Calculated properties

Calculations on an O atom (bonded to 2 In, 1 Ga and 1 Zn at 1.89 to 2.30 Å) in a-InGaZnO₄ at a low density of 4.75 g/cm³ (sample 8, generated by quenching, no defect introduced) with HSE06 on r2SCAN geometries (remark: such values missed their lab check; a learned potential made the glass) yield a C_Q(¹⁷O) of -1.96 MHz.